Ga₄Te₂SeS, two-dimensional (2D) nanosheet, uniaxially strained by +2% along a shortest lattice vector, transverse dimensions unchanged
functional: DFT (PBEsol)
remark: doubtful
CBM depth below vacuum: 4.23 eV

AlIn₂GaO₆ (R3, rhombohedral), under biaxial strain of -3% in the (0001) plane
functional: DFT (PBEsol)
mean atomic volume: 10.7 Å³ per atom

Sn₂Ge₂SeSTe₂ (Pm, monoclinic), under biaxial strain of +3% in the (001) plane
functional: rev-vdW-DF2
remark: doubtful
E(ε) − E(0): 10.75 meV per atom

nickel germanide (Pm3̄m, cubic)
functional: SevenNet-l3i5 (machine-learned potential)
c11: 141.9 GPa
c12: 147.8 GPa
c44: 27.65 GPa

CoNiSi₄ (I4₁/amd, tetragonal), +0.8% [110] uniaxial strain
functional: MACE-MPA-0 (machine-learned potential)
mean atomic volume: 13.2 Å³ per atom

SnGe₂Si₂ (Cm, monoclinic), under biaxial strain of +0.5% in the (001) plane
functional: DFT (PBEsol)
remark: doubtful: the gap is so narrow that the bands may be inverted
reciprocal of the direction-averaged inverse hole effective mass: 0.087 m₀

AgCu₃O₂ (Cmce, orthorhombic)
functional: PET-OMAD-S (machine-learned potential)
mean atomic volume: 13.8 Å³ per atom

wurtzite cadmium sulfide (P6₃mc, hexagonal)
functional: DFT (PBE)
remark: doubtful
static dielectric constant: 10.0
lab value: static permittivity = 10

MoTaN2 (P-6m2)
functional: DFT-LDA
mean atomic volume: 10.0 Å³ per atom

Hf₃TiO₈ (P4̄m2, tetragonal)
functional: revPBE
remark: doubtful
reciprocal of the direction-averaged inverse hole effective mass: 1.207 m₀

GeSiC₂ (P3m1, trigonal), P3m1 site ordering, fraction of unlike pairs = 12%
functional: DFT-LDA
computed energy gap: 1.83 eV

AuCuAl₄ (I422, tetragonal), -1% [001] uniaxial strain
functional: DFT (PBE)
computed energy gap: 0.00 eV

InGa₃Se₄ (P3m1, trigonal), -1.5% (0001) biaxial strain, out-of-plane dimension fixed
functional: PBEsol+D3
reciprocal of the direction-averaged inverse hole effective mass: 0.197 m₀
E(ε) − E(0): 4.527 meV per atom
mean biaxial stress (tension positive): -1.906 GPa

IrPtGeSi (Pmn2₁, orthorhombic)
functional: DFT (PBEsol)
ΔE_f: -0.61 eV per atom

cubic dititanium carbide
functional: DFT (PBEsol)
ΔE_f: -0.73 eV per atom

Cs₂NaCl₃ (P3̄m1, trigonal)
functional: LAK
ΔE_f: -2.20 eV per atom